Simulation summary

Calculations on a Ga atom (neighbours O at 1.85, 1.86 and 1.97 Å; H at 1.55 Å; nearest metal Ga at 2.99 Å; 1.55 Å from the defect) at interstitial H (charge -1; as H on metal; nearest metals Ga at 1.6 Å, Zn at 2.9 Å, Ga at 3.2 Å, In at 3.2 Å and Ga at 3.3 Å) in amorphous form of InGaZnO4 with LAK on r²SCAN geometries (remark: such values missed their lab check; a learned potential made the glass; usually not the lowest form at this charge) yield a nuclear quadrupole coupling constant C_Q of ⁷¹Ga of 36.7 MHz and an EFG tensor asymmetry of 0.42.